DFT results

With RPBE ΔSCF on r2SCAN+rVV10 geometries, we obtain for a surface Ru atom (bonded to 9 Ru, and to S of the adsorbate; level with the adsorbate-free surface's top heavy atom) beside reacted PhSH (split into C6H5S (on Ru) and H (on Ru)) on pristine Ru(0001) (surface concentration Γ = 0.99 nm⁻²) (remark: its lab check passed, but had no case like this; other products may be lower) a binding energy of the Ru 3d5/2 photoemission line (zero at the Fermi level, calibrated using one measured line) of 279.77 eV and a ΔEB(Ru 3d5/2) relative to the substrate line of -0.22 eV.